| compound | system | method | remark | peak cross-section of the O K-edge absorption (1st of 2 peaks) [Mb] | peak cross-section of the O K-edge absorption (2nd of 2 peaks) [Mb] |
|---|---|---|---|---|---|
| amorphous InGaZnO4 of low density (4.75 g/cm³) | O atom (of a hydroxyl; neighbours Zn at 2.01 Å (which has 4 O), Ga at 2.15 Å (5 O), In at 2.30 Å (5 O); H at 0.993 Å; 0.99 Å from the defect) at interstitial H (charge +1; as a hydroxyl; nearest metals Zn at 2.5 Å, Ga at 2.6 Å, Zn at 2.6 Å, In at 2.6 Å and In at 2.8 Å), 1 eV broadening, energy scale calibrated to ZnO's measured peak | r2SCAN with half a core hole | not checked against measurements; a learned potential made the glass | 0.99 | 1.29 |